Within DFT-r2SCAN, Co5Al3Ga3 (Imm2) (remark: doubtful) is found to have a Co5Ga6–Co5Al6 mixing energy (Immm endmembers as reference) of -5.986 meV atom⁻¹.

Co5Al5Ga (Imm2) was studied in OFR2 (remark: doubtful: it includes the strain energy of another functional's geometry), where its Co5Ga6–Co5Al6 mixing energy (Immm endmembers as reference) equals -8.375 meV atom⁻¹.